Simulation summary

dimanganese phosphide [P4/nmm, no. 129] / HSE06 (remark: not the ground state; doubtful) / formation energy per atom: -0.3 eV atom⁻¹
Mn6Ga2SnSi3 [Cmmm] / r2SCAN (remark: doubtful: it relaxed to a cell whose proportions differ from the given one's by over 8%) / formation energy per atom: -0.1 eV atom⁻¹
Ba2MgAs2 [Cmc21, no. 36] / PBEsol / formation energy per atom: -1.1 eV atom⁻¹
Ge3SnSeTe3 [P4/mmm] / PBEsol / formation energy per atom: -0.1 eV atom⁻¹
RhClIBr [C2, no. 5] / rVV10 / formation energy per atom: -0.7 eV atom⁻¹
Hg5S2Te3 [I-4m2, no. 119] / WC / formation energy per atom: -0.2 eV atom⁻¹
BaCu2InS4 [I-42m, no. 121] / r2SCAN / formation energy per atom: -1.0 eV atom⁻¹
Ti6GaSn2 [P-62m, no. 189] / HSE06 / formation energy per atom: -0.4 eV atom⁻¹
Sr6PbO8 [Fm-3m, no. 225] / rev-vdW-DF2 (remark: doubtful: it includes the strain energy of another functional's geometry) / formation energy per atom: -2.6 eV atom⁻¹
SnZnO2 [I41/amd] / SevenNet-0 (machine-learned potential) / formation energy per atom: -1.0 eV atom⁻¹
In3AlAs2SbP [Cm] / HSE06 / formation energy per atom: -0.3 eV atom⁻¹
AuZn3 [P63/mmc] / HSE06 / formation energy per atom: -0.2 eV atom⁻¹ [measured: AuZn3 (Pm-3n): formation enthalpy -93.8 kJ/mol (298 K)]
Rh2AgCu3 [P4/mmm, no. 123] / SevenNet-l3i5 (machine-learned potential) (remark: doubtful: it relaxed to a cell whose proportions differ from the given one's by over 8%) / formation energy per atom: 0.1 eV atom⁻¹
CrZrAs2 [P-3m1, no. 164] / PBEsol / formation energy per atom: -0.7 eV atom⁻¹
KAlSe2 [I-42d, no. 122] / PET-OMAD-S+D3(BJ) (machine-learned potential) / formation energy per atom: -1.1 eV atom⁻¹
TiNb2Si6 [C222, no. 21] / LDA (remark: doubtful: it includes the strain energy of another functional's geometry) / formation energy per atom: -0.7 eV atom⁻¹